At the HISS level, N-decorated O vacancy near the interface of amorphous HfO2 on amorphous InGaZn4O7 (z = 6.7 Å into amorphous InGaZn4O7, with z = 0 at interface 1) (remark: one site in one model; shallow levels aren't counted; includes a wider rearrangement of the stack) shows a stable charge with the Fermi level at the VBM of amorphous InGaZn4O7 of 3 e and a stable charge with the Fermi level at the CBM of amorphous InGaZn4O7 of -1 e.